r2SCAN on r2SCAN+rVV10 geometries gives a free-standing (110) slab of tetragonal (P42/nmc) Hf0.5Zr0.5O2 with 8 cation layers (3.6 × 3.6 × 5.2 Å cell setting, Hf/Zr ordered in alternate layers, 2 O removed per 26 Å² of each surface and 2 F added per atom removed) (remark: not checked against measurements) a bulk energy of the parent phase with respect to monoclinic P21/c bulk of 114.1 meV per cation.
one-shot HSE06 on r2SCAN+rVV10 orbitals and geometries gives a free-standing (001) film of 6 cation layers cut from polar orthorhombic (Pca21) HfO2 (polar axis c, with 1 H2O taken up on each face per 26 Å² cell, faces named by its polarization as cut) (remark: not checked against measurements) a bulk energy of the parent phase with respect to monoclinic P21/c bulk of 71.9 meV per cation.
PBEsol on r2SCAN+rVV10 geometries predicts that a free-standing (100) film of 8 cation layers cut from tetragonal (P42/nmc) ZrO2 (indexed on a 3.6 × 3.6 × 5.2 Å cell, with 1 × (O replaced by 2 F) on each face per 37 Å² cell) (remark: not checked against measurements) has a bulk energy of the parent phase with respect to monoclinic P21/c bulk of 78.7 meV per cation.